First-principles data

crystal & symmetry & system & method & result \\
\hline
niobium diselenide & Cm, #8 & - & HSE06+D3(BJ) & D(E) averaged from about 0.4 eV below to about 0.4 eV above EF 0.598 states/eV per atom \\
Co2Ni8Zn & C2/m & - & r²SCAN & magnetic moment per atom 0.80 μB/atom \\
U2O4BrCl & - & nanosheet & TASK & max. atomic spin moment ms 1.151 μB \\
L12 Ni3Fe & Pm-3m & Mo substituting for Fe, 25% Mo & PBEsol & D(E) averaged from about 0.4 eV below to about 0.4 eV above EF 0.981 states/eV per atom; spin polarisation in the vicinity of the Fermi level -46.55 %; net spin magnetic moment per cell 14.13 μB; max. atomic spin moment ms 3.013 μB \\